{"formula": "LiMoO₂", "sg": "No. 2", "xc": "r²SCAN", "net magnetic moment μ [Bohr magnetons per atom]": 0.00}
{"formula": "Ni₃Ge₂", "sg": "No. 187", "xc": "r²SCAN", "mass per unit volume [g/cc]": 8.37, "decomposition energy (negative if stable) [meV per atom]": 48, "cohesion energy [eV atom⁻¹]": 4.57, "total DOS at the Fermi energy [per eV per atom]": 0.43}
{"formula": "Cu₃Al₇O₁₂", "sg": "No. 162", "xc": "r²SCAN", "remark": "or more", "effective hole mass mh* along the direction of largest mass [m_e]": 50}
{"formula": "zincblende AlAs", "xc": "HSE06", "calculated Eg (direct) [eV]": 2.85, "mass per unit volume [g/cc]": 3.69, "decomposition energy (negative if stable) [meV per atom]": -615, "lab value": "smallest direct gap 3.14 eV (zincblende, 300 K, transmission), density 3.7 g/cm³"}